## Sr2MgSb2 (Cmc21), (100) surface, 4.7 Å film
DFT (PBEsol) results
theoretical band gap Eg: 0.60 eV

## rhombohedral Ni1 Si2 Sr1(112̄0) surface (R3m, no. 160), 3.9 Å film
PET-OMat-S (machine-learned potential) results
surface energy: 0.87 J/m²

## rhombohedral Ni1 S2 Te1(112̄0) surface (R3̄m, no. 166), 5.1 Å film
HSE06 hybrid DFT results
E_vac − EF: 4.97 eV

## cubic Co1 Cu1 In1 Nb1 (F4̄3m, no. 216)
MACE-MPA-0 (machine-learned potential) results
enthalpy of formation: 0.00 eV per atom

## trigonal Al3 As3 Ga1 Sb1(112̄0) surface (P3m1, no. 156), 4.1 Å film
HISS results
remark: doubtful: it includes the strain energy of another functional's geometry
surface energy: 0.57 J/m²

## orthorhombic Ba2 O3 Pd1(001) surface (Immm, no. 71), 6.6 Å film
DFT (PBEsol) results
surface energy: 0.48 J/m²

## Mg2Cd2Zn3S7 (P1), neutral Mg interstitial, 28-atom cell, from the pure elements
MACE-MPA-0 (machine-learned potential) results
E_form: 1.42 eV

## tetragonal Pd2 Ta3 (I4/mmm, no. 139), Au_{Pd} defect, 25% Au
r2SCAN-L results
D(E) averaged from about 0.4 eV below to about 0.4 eV above EF: 0.712 states/eV per atom

## Ti2Ni3Si4 (P21/c), Hf substituting for Ti, 1 in 8
DFT-LDA results
remark: doubtful: it includes the strain energy of another functional's geometry
substitution energy: -0.19 eV

## trigonal C2 Mo2 Nb1 Ta1 (P3m1, no. 156), V_{Mo}× defect (site 2 of 2), 24-atom cell, from the pure elements
PET-OMAD-S (machine-learned potential) results
E_form: 3.96 eV

## triclinic Al2 As2 Ga2 P1 Sb1 (P1, no. 1)
PBE0 results
remark: doubtful: it includes the strain energy of another functional's geometry
mixing enthalpy with respect to I4̄ Ga₄PAs₂Sb and I4̄ Al₄PAs₂Sb: 2.652 meV per atom

## orthorhombic Ba2 Cd1 P2(100) surface (Cmc2₁, no. 36), 4.4 Å film
r2SCAN meta-GGA results
theoretical band gap Eg: 1.35 eV